Computed values

We ran r2SCAN meta-GGA on ScGa₃Al₄N₈ (P3m1, trigonal) and found that its density is 4.373 g/cc, its average nearest-neighbor distance is 1.915 Å, its unit-cell edge length a is 3.176 Å, its c is 20.60 Å and its mean bond length between the Sc site and its 4 nearest neighbours is 2.038 Å.
When La₂SeSCl₂ (Pmn2₁, orthorhombic) is calculated with r2SCAN meta-GGA, the density is 5.142 g/cc, the average nearest-neighbor distance is 2.945 Å, the unit-cell edge length a is 4.326 Å, the b-axis lattice constant is 7.554 Å, the c is 9.085 Å and the Se–neighbour distance averaged over the 5 closest atoms is 3.163 Å.